Calculated properties

Crystal; System; Theory; Remark; Lower limit of log10 of the uptake rate on TiN(100) over that on Si3N4 at 250 °C; Lower limit of log10 of the uptake rate on TiN(100) over that on Si3N4 at 400 °C; Lower limit of log10 of the uptake rate on TiN(100) over that on Si3N4 at 550 °C; Upper limit of lg(R_TiN(100)/R_Si3N4) at T = 250 °C; Upper limit of lg(R_TiN(100)/R_Si3N4) at T = 400 °C; Upper limit of lg(R_TiN(100)/R_Si3N4) at T = 550 °C
bare TiN(100) versus amorphous Si3N4 with 4.3 NH2 and 4.3 NH per nm²; "initial uptake of SiH2I2 after the inhibitor aniline (100 Pa; a full layer wherever it stays), precursor at 10 Pa"; transition-state theory on optB88-vdW//r2SCAN+rVV10 (no better than guessing on published processes); "r2SCAN+rVV10 missed its lab check on sticking probabilities; first steps on ideal surfaces, not a film's selectivity; one patch of a glass that a learned potential made; the limits are for a further step that takes 1 s or no time; the slab has a lower form; this approach missed its lab check on selectivity; uptake on TiN(100) is rough"; -20.0; -18.0; -16.7; -10.8; -7.9; -6.1